First-principles data

Formula, Symmetry, Functional, Volume [Å³ per atom]
Ru2IrO5, #83, r²SCAN, 13